Simulation summary

bare W(110), reaction SiH3(NSi2H6) → SiH3* + NSi2H6* at a full inhibitor layer of butanethiol (bound by BuSH → C4H9S* + ½ H2; 6.1 per nm²), less one molecule per cell,, 1.48 nm² cell
functional: r2SCAN+rVV10
remark: other bonds change too; the inhibitors move aside, over an unknown barrier; the reference layer relaxed to a lower form
reacting Si···N separation at the transition state: 2.32 Å
reacting Si···W separation at the transition state: 2.53 Å
reacting N···W separation at the transition state: 2.26 Å

pristine (100) surface of TiN, reaction [C4H9S]* + WOCl4 → Cl* + [C4H9S]WOCl3* at a full inhibitor layer of butanethiol (bound by BuSH → C4H9S* + ½ H2; 5.6 per nm²), less one molecule per cell,, 1.78 nm² supercell
functional: optB88-vdW//r2SCAN+rVV10
remark: not checked against measurements; other bonds change too; the reference layer relaxed to a lower form; the top may be a constrained point on the way into the layer
ΔE‡ relative to the separated reactants: -0.48 eV

a-SiO$_{2}$ with 4.1 F/nm², (1-ethyl-1,4-cyclohexadiene)(ethylbenzene)ruthenium adsorbed, 1.45 nm² supercell
functional: r2SCAN+rVV10
remark: crowded by its periodic images; one patch of a glass that a learned potential made; the slab has a lower form
shift in the slab cell's dipole moment caused by adsorption (positive end towards vacuum counted as positive): -0.09 e Å
zero-point energy (ZPE) contribution to the adsorption energy: 0.02 eV
harmonic-limit adsorption entropy at 250 °C, 1 bar: -197 J/(mol K)

Ru(0001) (clean surface), reaction TaCl5 → TaCl4* + Cl* at a full inhibitor layer of (dimethylamino)trimethylsilane (bound by SiMe3(NMe2) → SiC5H14N* + ½ H2; 1.9 per nm²), less one molecule per cell,, 1.57 nm² supercell
functional: r2SCAN+rVV10
remark: an unconfirmed saddle
Bader atomic charge of the Ru atom taking part in the reaction, at the transition state: 0.10 e
Bader atomic charge of the Ta atom taking part in the reaction, at the transition state: 1.99 e
Bader atomic charge of the Cl atom taking part in the reaction, at the transition state: -0.56 e

unpassivated a-HfO$_{2}$ slab without adsorbates, tetrakis(dimethylamido)hafnium adsorbed on a full inhibitor layer of aniline (bound by aniline → C6H6N* + H*; 1.7 per nm²), at a gas pressure of 10 Pa, in a 1.19 nm² simulation cell
functional: transition-state theory on r2SCAN+rVV10
remark: not checked against measurements; one patch of a glass that a learned potential made; with estimated vibrations
log10(θ) at adsorption-desorption equilibrium for the intact molecule, 250 °C, reactions ignored: -2.5

Mo(110) (clean surface), reaction [C4H9S]* + Ta(NtBu)(NMe2)3 → NMe2* + [C4H9S]Ta(NtBu)(NMe2)2 (Ta(NtBu)(NMe2)3 = (tert-butylimido)tris(dimethylamido)tantalum) at a full inhibitor layer of butanethiol (bound by BuSH → C4H9S* + ½ H2; 5.9 per nm²), less one molecule per cell,, at a gas pressure of 10 Pa, in a 1.54 nm² simulation cell
functional: transition-state theory on optB88-vdW//r2SCAN+rVV10
remark: not checked against measurements; a structure isn't fully relaxed; a surface atom is drawn up, over an unknown barrier; from a constrained structure, not a true saddle; its electronic state is in doubt; the final products' energy is unknown; with estimated vibrations
log10 of the net rate per site in s⁻¹ at 150 °C, for this reaction in the absence of competing ones: -70.2
log10 of the net rate per site in s⁻¹ at 250 °C, for this reaction in the absence of competing ones: -58.0
log10 of the net rate per site in s⁻¹ at 350 °C, for this reaction in the absence of competing ones: -49.7

(3 OH + 1 H$_{2}$O) per 4 top Ga atoms on GaN(0001), RuO4 adsorbed, at a gas pressure of 10 Pa, in a 1.05 nm² simulation cell
functional: transition-state theory on HSE06-D3(BJ)//r2SCAN+rVV10
remark: not checked against measurements; the polar slab has an unscreened field; the slab has a lower form
log10(θ) at adsorption-desorption equilibrium for the intact molecule, 250 °C, reactions ignored: -7.9

Cu(100), with half a layer of Cl in fourfold hollows (c(2×2)), reaction RuO4 → RuO3* + O*, 1.01 nm² cell, gas at 10 Pa
functional: transition-state theory on optB88-vdW//r2SCAN+rVV10
remark: r2SCAN+rVV10 missed its lab check on sticking probabilities; a higher saddle may lie on the way; other bonds change too; the product can fall back, so it assumes a further step that takes 1 s; the saddle may be that of another motion; with estimated vibrations
log10 of the net rate per site in s⁻¹ at 150 °C, for this reaction in the absence of competing ones: -11.5
log10 of the net rate per site in s⁻¹ at 250 °C, for this reaction in the absence of competing ones: -11.7
log10 of the net rate per site in s⁻¹ at 350 °C, for this reaction in the absence of competing ones: -11.8
log10 of the net rate per site in s⁻¹ at 450 °C, for this reaction in the absence of competing ones: -11.9